Compound, Space group, Method, Result
RbLiSnSe₃, No. 11, HSE, theoretical smallest direct gap 1.54 eV; theoretical electronic band gap Eg with SOC included 1.49 eV; theoretical minimum direct band gap with spin-orbit coupling 1.49 eV
Ag₄MnGe₂S₇, No. 9, HSE, theoretical smallest direct gap 2.16 eV
HgCdSeS, No. 160, GW (G0W0 from HSE06), theoretical smallest direct gap 1.00 eV; quasiparticle residue at the top of the valence band 0.76; Z factor at the conduction band edge 0.79; theoretical electronic band gap Eg with SOC included 0.91 eV; theoretical minimum direct band gap with spin-orbit coupling 0.91 eV
KZnSb, No. 194, HSE, theoretical smallest direct gap 1.42 eV; theoretical electronic band gap Eg with SOC included 1.20 eV; theoretical minimum direct band gap with spin-orbit coupling 1.20 eV
skutterudite iridium triphosphide, -, GW (G0W0 from r2SCAN), theoretical smallest direct gap 1.05 eV; quasiparticle residue at the top of the valence band 0.80; Z factor at the conduction band edge 0.79; theoretical electronic band gap Eg with SOC included 0.78 eV; theoretical minimum direct band gap with spin-orbit coupling 1.10 eV
Ba₂TiTaS₆, No. 166, r²SCAN, theoretical smallest direct gap 0.57 eV; theoretical electronic band gap Eg with SOC included 0.24 eV
NaCuMgF6, P312, r²SCAN, theoretical smallest direct gap 2.26 eV
Mg₂TiGeN₄, No. 31, HSE, theoretical smallest direct gap 4.24 eV; theoretical electronic band gap Eg with SOC included 3.97 eV
SrCaZr2O6, Cmmm, HSE, theoretical smallest direct gap 4.96 eV; theoretical electronic band gap Eg with SOC included 4.79 eV
MgVP₂O₇, No. 5, HSE, theoretical smallest direct gap 4.24 eV
C2H4N6O4, P-1, HSE, theoretical smallest direct gap 3.88 eV; theoretical electronic band gap Eg with SOC included 3.86 eV
Cs2PtICl3, Amm2, HSE, theoretical smallest direct gap 2.94 eV; theoretical electronic band gap Eg with SOC included 2.75 eV; theoretical minimum direct band gap with spin-orbit coupling 2.75 eV